According to rev-vdW-DF2, TiCpCl3 adsorbed on Al-terminated Al3Ti(110) precovered with 5.0 C2H5 per nm² (1.4 nm² cell) (remark: this method missed its lab check on clean surfaces) has an adsorption energy (negative if bound) of -0.47 eV.
At the HSE06 ΔSCF on r2SCAN+rVV10 geometries level, an N atom (bonded to 2 H and C, and to Si of the surface; donating an H bond to O) of intact adsorbed (3-aminopropyl)triethoxysilane on amorphous SiO2 with 4.1 F per nm² (coverage 0.69 per nm²) (remark: its lab check passed, but had no case like this; one small patch, and a learned potential made the glass; the surface is metastable, as it has a lower form) shows a core-level N 1s binding energy (from the vacuum level of the adsorbate-free surface, calibrated to one measured line) of 406.32 eV.
At the r2SCAN+rVV10 level, near-interface trivalent germanium (two Ge back bonds, one O back bond), GeO$_{2}$ on Ge(001) (0.9 Å into the Ge from interface 1, total charge 0, reaction: among the atoms of Ge-Cl + H2O, a step that breaks Ge-Cl and O-H and forms Ge-O, Ge-Cl, Ge-O and O-H) (remark: one path at one site in one model; a more direct path may be much lower; may include a change elsewhere in the stack; more than one step, with one saddle converged; not checked against measurements) shows an energy of the transition state relative to the neutral passivated site alone and H2O in the gas of 0.09 eV.
At the HSE06 hybrid DFT level, Os on Si's site in 4H-SiC (P63mc) (4H polytype, charge -1, spin 1/2, on the hexagonal site of Si, about Cs symmetry, nucleus: C with 3 Si at 1.83 to 1.84 Å and 1 Os at 2.06 Å, 2.06 Å from the atom with the most spin) shows an isotropic ¹³C hyperfine coupling a of 5.71 MHz, an axial ¹³C hyperfine coupling b (A∥ = a + 2b) of 4.76 MHz, a net spin on the atom (in its Voronoi cell) of 0.057 electrons, a net s spin on the atom (in its PAW sphere) of 0.001 electrons and a net p spin on the atom (in its PAW sphere) of 0.019 electrons.
According to RPBE//rev-vdW-DF2, the reaction Mo(N(CH3)2)4(g) + 4 Si2Cl6(g) → MoSi2(s) + 6 SiCl4(g) + 4 CH3NCH2(g) + 2 H2(g) (remark: this method missed its lab check, putting depositions too far uphill) has an electronic reaction energy of 0.49 eV, a reaction free energy with each gas at 1 bar (200 °C) of -4.71 eV, a reaction free energy with each gas at 1 bar (300 °C) of -5.62 eV and a reaction free energy with each gas at 1 bar (400 °C) of -6.53 eV.
According to PBEsol ΔSCF on r2SCAN+rVV10 geometries, a surface Co atom (bonded to 9 Co, and to O of the adsorbate; 0.1 Å above the adsorbate-free surface's top heavy atom; one of 3 alike) beside intact adsorbed CF3COOH on clean Co(0001) surface (coverage 1.19 per nm²) (remark: its lab check passed, but had no case like this; its calibration, in a metal, may not carry over; about the mean of a spin-split line) has a core-level Co 2p3/2 binding energy (from the Fermi level, calibrated to one measured line) of 778.13 eV.
According to optB86b-vdW on r2SCAN geometries, Ga diffusion by exchange with a vacancy in Ni$_{2}$Al$_{3}$ (P$\bar{3}$m1) (on Al's site, paired with a vacancy of Al, rich limits set by the pure elements or spontaneous vacancies, ignoring other compounds) (remark: the same calculation in r2SCAN missed its lab check; an upper bound; diffusion in real samples may be far faster) has an activation energy of diffusion with equilibrium vacancies (Ni-rich) of 2.50 eV and an activation energy of diffusion with equilibrium vacancies (Al-rich) of 3.53 eV.
At the DFT-LDA level, (In, V) co-doped rutile TiO$_{2}$ with 1 In and 1 V on Ti sites in 16 formula units (lowest arrangement found, stress-free, space group Cm, the ideal rutile cell's axes a ≤ b) (remark: not checked against measurements; the cell is polar, so this may be a frozen ferroelectric's response; undoped rutile TiO2 comes out much too soft; includes local shifts around the defects) shows an ionic polarization from formal charges of 12.3 μC/cm².
According to harmonic transition-state theory on RPBE//rev-vdW-DF2, the reaction RhCp(CO)2* → Rh(CO)2* + (Cp)* on Rh(211) precovered with 7.9 NH per nm² (1.78 nm² cell) (remark: an adsorbate's ring lies on the surface, and has nearly left its metal; may be too fast, as any rise to the separated fragments isn't counted) has a log10 of the forward rate constant in s⁻¹ (200 °C) of 8.4, a log10 of the forward rate constant in s⁻¹ (300 °C) of 9.2 and a log10 of the forward rate constant in s⁻¹ (400 °C) of 9.8.
According to ωB97X-D3(BJ), the gas-phase abstraction Cu(hfac)(vtms) + OH → Cu(Si(CH2)(CH3)2(CHCH2))(hfac) + H2O (hfac: hexafluoroacetylacetonate, vtms: vinyltrimethylsilane, SiC5H12) has a Hirshfeld charge on the Cu in the first product of 0.54 e, a O-H distance (new bond in the second product) of 0.96 Å, a O-H Mayer bond order (new bond in the second product) of 1.00 and a Hirshfeld charge on the O in the second product of -0.33 e.
According to r2SCAN+rVV10, Pd_3 on unpassivated Si(100) p(2×2) (buckled-dimer reconstruction) (remark: this method missed its lab check; reactions weren't searched for, so a lower one may exist) has an energy of a form that breaks surface bonds, relative to the lowest intact form of -0.70 eV.
According to r2SCAN meta-GGA, an O atom (neighbours Ga at 1.83 Å (which has 3 O), Ga at 1.88 Å (4 O), Ga at 2.00 Å (5 O); 2.79 Å from the defect) at an O vacancy (charge +1; the missing O was bonded to 3 Ga; nearest metals Ga at 1.8 Å, Ga at 1.9 Å, Ga at 2.2 Å, Zn at 2.8 Å and Ga at 3.5 Å) in amorphous In-Ga-Zn oxide (In:Ga:Zn = 1:2:1) (remark: not checked against measurements; a learned potential made the glass; this form is never the stable one in HSE06) has an isotropic ¹⁷O hyperfine coupling of -53.7 MHz, a principal ¹⁷O hyperfine value (smallest in size) of -41.5 MHz, a principal ¹⁷O hyperfine value (middle in size) of -42.0 MHz and a principal ¹⁷O hyperfine value (largest in size) of -77.5 MHz.
According to B2GP-PLYP-D3(BJ)//ωB97X-D3(BJ), the gas-phase dissociative ionization e⁻ + W(CO)5(thf) → W(CO)4(thf)⁺ + CO + 2 e⁻ (thf: tetrahydrofuran) (remark: not checked against measurements) has a thermochemical threshold energy at 0 K of 8.92 eV.
According to HSE06 ΔSCF on r2SCAN+rVV10 geometries, an F atom (bonded to W; one of 6 alike) of intact adsorbed WF6 on β-Si3N4(10-10) with 4.5 NH2 and 4.5 NH per nm² (coverage 0.76 per nm²) (remark: its lab check passed, but had no case like this; a bond of the surface opens; less sure, as electrons probably drifted into a level that the hole pulls down) has a core-level F 1s binding energy (from the vacuum level of the adsorbate-free surface, calibrated to one measured line) of 688.89 eV.
According to LAK on r2SCAN geometries, an In atom (bonded to 4 O; to 5 O without the defect; 2.24 Å from the defect) at an O vacancy (charge 0; the missing O was bonded to 4 In; nearest metals In at 1.4 Å, In at 2.1 Å, In at 2.2 Å, In at 2.5 Å and In at 3.8 Å) in amorphous mixed oxide of indium, gallium and zinc in the atomic proportions 10:1:1 (remark: such values missed their lab check, which had only other elements; a learned potential made the glass; it may ionize in a larger cell) has a quadrupole coupling C_Q of ¹¹⁵In of -99 MHz.
At the r2SCAN meta-GGA level, an O atom (bonded to 3 In and 1 Ga; 2.93 Å from the defect) at an O vacancy (charge +2; the missing O was bonded to 2 In and 1 Ga; nearest metals In at 2.3 Å, Ga at 2.6 Å, In at 2.8 Å, Zn at 3.0 Å and In at 3.8 Å) in amorphous mixed oxide of indium, gallium and zinc in the atomic proportions 4:1:1 (remark: such values missed their lab check; a learned potential made the glass) shows a quadrupole coupling C_Q of ¹⁷O of 4.21 MHz and a field-gradient asymmetry η of 0.65.
At the PBEsol + Kubo-Greenwood level, randomly distributed Ti_Al substitutional defects in IrAl (Pm$\bar{3}$m) (11.8 per 100 lattice sites, or 24% of the Al sites, atoms at rest, averaged over directions) (remark: spin-orbit coupling, which is left out, would probably raise it; a cell changed shape, which a film might not allow) shows a residual resistivity of 62.7 μΩ cm and a residual resistivity per defect concentration of 5.3 μΩ cm per % of sites.
At the r2SCAN-D4/SMD//B3LYP-D4 level, aqueous Si–Si hydrolysis of the silicon model cluster Si(SiH$_{3}$)(OH)$_{2}$–SiH$_{3}$ (no further explicit waters, etchant at 1 mol/L, direct path with no adduct) (remark: this method missed its lab check) shows a Gibbs energy of the reactant complex relative to the separated reactants (25 °C) of 2.4 kJ/mol, a Gibbs energy of the transition state relative to the separated reactants (Si-O forms, Si-Si breaks and H transfer, 25 °C) of 135.0 kJ/mol and a Gibbs energy of the product complex relative to the separated reactants (25 °C) of -95.3 kJ/mol.
At the r2SCAN+rVV10 level, a 3-atom Co cluster on bare CoSi2(111), ending in a Si-Co-Si trilayer (lowest form found, unreacted with the surface) (remark: this method missed its lab check; the flat form isn't level) shows a binding energy per atom against isolated adatoms (positive if bound) of -0.58 eV, an energy to detach one atom as an isolated adatom of -0.12 eV and a binding energy per atom against free atoms (positive if bound) of 4.93 eV.
At the r2SCAN meta-GGA level, an O atom (bonded to 1 In, 1 Ga and 2 Zn; 3.88 Å from the defect) at an O vacancy (charge +2; the missing O was bonded to 2 Ga and 1 Zn; nearest metals Ga at 1.8 Å, Zn at 1.9 Å, Ga at 2.7 Å, In at 3.1 Å and Zn at 3.1 Å) in amorphous In-Ga-Zn oxide (In:Ga:Zn = 1:3:6) (remark: not checked against measurements; a learned potential made the glass; without the cell's charged background, about 0.2 eV higher per unit of positive charge; with the core hole its sign may differ) shows an initial-state O 1s binding-energy shift (relative to its element's mean in the defect-free film) of 0.07 eV and an initial-state O 1s binding-energy shift (relative to the same atom without the defect) of -0.09 eV.
At the r2SCAN meta-GGA level, Ni segregated to the coincidence interface between Ru(0001) and Si-terminated 3C-SiC(111) (substituting on the most compressed Ru site, one solute atom per 0.76 nm², matched at 4:3 surface cells, rotated by 30°, SiC strained by 1.4% and 1.4%) (remark: not checked against measurements; an idealized interface, with no sites tried inside the SiC) shows a segregation energy from a substitutional site in bulk Ru (negative if bound) of -0.11 eV.
According to r2SCAN meta-GGA, vacancy-compensated Mg-doped HfO$_{2}$ in the antipolar Pbca structure, 6.25% Mg on cation sites, 3.12% V_O on O sites (clamped to the polar phase's (111) plane at 0% biaxial strain, in its own lowest orientation, one quasi-random Hf30Mg2O62 cell) (remark: not checked against measurements) has a shortest edge of the pseudocubic cell of 5.025 Å, a middle edge of the pseudocubic cell of 5.086 Å and a longest edge of the pseudocubic cell of 5.212 Å.
At the r2SCAN+rVV10 level, GaN, layered hexagonal, buckling suppressed by constraint, cation-site dopants Li (4.17%) and Si (8.33%) (stress-free, one quasi-random Ga42Si4Li2N48 cell) shows a volume per cation site of 21.70 Å³ and a c/a ratio of 1.412.
At the PBEsol on HSE06 geometries level, a Ga antisite on the P site in gallium monophosphide (charge 0, spin 1, about C3v symmetry, nucleus: Ga with 4 P at 2.36 to 2.37 Å, 5.96 Å from the atom with the most spin, mean of 6 alike) (remark: the ground state is unsure) shows a net spin on the atom (in its Voronoi cell) of 0.018 electrons.
At the DD-RSH-CAM level, a Rh substitutional on La in rhombohedral lanthanum aluminium oxide (R$\bar{3}$c) (remark: less sure for a partly filled d or f shell; r2SCAN misplaces the host's 4f levels; a charge may not be stable; the host's gap may be too wide) shows a transition level above valence band (-2/-3) of 6.19 eV and a transition level below conduction band (-2/-3) of 0.23 eV.
According to HSE06 ΔSCF on r2SCAN geometries, a Ga atom (neighbours O at 1.82, 1.86 and 1.87 Å; H at 1.59 Å; nearest metal Zn at 3.11 Å; 1.59 Å from the defect) at interstitial H (charge -1; as H on metal; nearest metals Ga at 1.6 Å, Zn at 1.8 Å, Ga at 2.8 Å, Ga at 2.9 Å and In at 3.1 Å) in amorphous mixed oxide of indium, gallium and zinc in the atomic proportions 1:4:1 (remark: not checked against measurements; a learned potential made the glass; usually not the lowest form at this charge; includes a lasting rearrangement of the glass; without the cell's charged background, about 0.2 eV higher per unit of positive charge) has a core-level Ga 2p binding-energy shift (relative to its element's mean in the defect-free film) of -0.47 eV.
According to r2SCAN+rVV10, the reaction SiH3(NiPr2) → SiH3* + NiPr2* (dissociative adsorption) on W(110) with an ordered (2×1) O adlayer in triply coordinated sites at θ = 1/2 (1.13 nm² cell) (remark: not checked against measurements) has an adsorption energy before reaction (negative if bound) of -1.14 eV, a reaction energy (from the separated reactants to the product) of -0.34 eV and a reaction energy (from the separated reactants to the product, at the best site found) of -1.58 eV.
According to PBEsol ΔSCF on r2SCAN+rVV10 geometries, a surface O atom (bonded to Ti, and to Zr of the adsorbate; accepting an H bond from O; 0.1 Å above the adsorbate-free surface's top heavy atom) beside reacted ZrCp(NMe2)3 (turned into C11H24N3Zr (with H from the slab, on O)) on hydroxylated anatase TiO2(001), with 4.7 terminal OH per nm² (coverage 0.78 per nm²) (remark: its lab check passed, but had no case like this; the real surface's full reconstruction is left out; other products may be lower) has a core-level O 1s binding energy (from the vacuum level of the adsorbate-free surface, calibrated to one measured line) of 535.29 eV and a core-level O 1s binding-energy shift (relative to the substrate's own line) of -0.39 eV.
According to PBEsol ΔSCF on r2SCAN+rVV10 geometries, a surface Al atom (bonded to 5 O; 2.5 Å below the adsorbate-free surface's top heavy atom) beside intact adsorbed RuCp2 on bare, unpassivated amorphous Al$_{2}$O$_{3}$ (coverage 0.90 per nm²) (remark: its lab check passed, but had no case like this; one small patch, and a learned potential made the glass; a bond of the surface opens) has a core-level Al 2p3/2 binding-energy shift (relative to the substrate's own line) of 0.16 eV.
At the DD-PBE0 on HSE06 geometries level, a Cr substitutional on Ge in tetragonal germanium(IV) oxide (charge -1, spin 3/2, about D2h symmetry, nucleus: Ge with 6 O at 1.84 to 1.92 Å, 2.86 Å from the atom with the most spin, mean of 2 alike) shows a quadrupole coupling eQVzz/h of ⁷³Ge of -24.5 MHz and a net spin on the atom (in its Voronoi cell) of 0.006 electrons.
According to r2SCAN+rVV10//rev-vdW-DF2, Al(CH3)2 adsorbed on Al-terminated RuAl(100) precovered with 2.5 Me-amd per nm² (1.61 nm² cell, Me-amd: N,N'-dimethylacetamidinate) (remark: the same calculation in rev-vdW-DF2 missed its lab check on clean surfaces; the clean surface's cell may differ in width) has a change in adsorption energy from the clean surface (positive if weaker) of 0.05 eV.
At the TASK on r2SCAN geometries level, Be-doped SiGe (F-43m, 3.7×10²⁰ cm⁻³, 1.56% of Si sites substituted) (ordered alloy, periodic array of neutral dopants, at the undoped r2SCAN lattice, no spin-orbit coupling) (remark: not checked against measurements) shows a dopant scattering potential for holes (rms matrix element times cell volume, between states 0.49 Å⁻¹ apart and 0.26 eV from the band edge) of 72 eV Å³.